Simulation summary

| formula | symmetry | system | theory | calculated widest gap near the Fermi level [eV] | calculated gap between filled and empty levels [eV] |
|---|---|---|---|---|---|
| Ag2Cu2TiS4 | I-42m | Sc substituting for Ti, 1 in 4 | r2SCAN+D3(BJ) | 1.790 | 0.000 |